Calculated properties

| compound | system | functional | remark | initial-state contribution to the Zn 1s binding energy shift from the average over Zn atoms in the defect-free film [eV] | initial-state Zn 1s core-level shift (CLS) from the same atom's binding energy in the pristine structure [eV] |
|---|---|---|---|---|---|
| a-InGaZnO4 | Zn atom (bonded to 5 O; to 4 O without the defect; 2.48 Å from the defect) at interstitial H (charge -1; as a hydroxyl; nearest metals Zn at 2.3 Å, Zn at 2.5 Å, Ga at 2.6 Å, Zn at 2.6 Å and Ga at 2.7 Å) | DFT (r2SCAN) | not checked against measurements; a learned potential made the glass; metals trap two of the electrons, and in HSE06 such forms are almost never as stable as charge +1; without the cell's charged background, about 0.2 eV higher per unit of positive charge; with the core hole its sign may differ | -0.10 | -0.36 |